Calculated properties

With r²SCAN, we obtain for AlCuMgPt in F-43m a bulk modulus of 138 GPa. Calculations on CeGdPt6 in P4/mmm with r²SCAN yield a sizes of spin moments (with spin-orbit coupling, Gd) of 6.98 μB. Calculations on Ge3La2Pd in Imm2 with r²SCAN yield a colour CIELAB (L*) of 75, a colour CIELAB (a*) of -1, a colour CIELAB (b*) of 3 and a colour CIELAB (C*) of 3. With r²SCAN, we obtain for Ca4Ga2N in I41/amd an elastic constant (C11) of 102 GPa, an elastic constant (C12) of 28.8 GPa, an elastic constant (C13) of 27.9 GPa, an elastic constant (C33) of 75.8 GPa, an elastic constant (C44) of 35.7 GPa and an elastic constant (C66) of 42.8 GPa.